At the r2SCAN+rVV10 level, the reaction O-AlMe2* + Me2NNH2 → O-AlMe(NHNMe2)* + CH4 (co-reactant's ligand exchange; following O-H* + AlMe3 → O-AlMe2* + CH4; the grafted Al is bonded to one O and one OH of the surface) on α-cristobalite SiO₂(101) surface with 4.9 single silanol groups/nm² (1.63 nm² cell) (remark: charges from the smooth valence density) shows a QTAIM charge on the reacting O atom at the transition state of -1.49 e, a QTAIM charge on the reacting Al atom at the transition state of 2.38 e, a QTAIM charge on the reacting C atom at the transition state of -0.67 e and a QTAIM charge on the reacting N atom at the transition state of -1.12 e.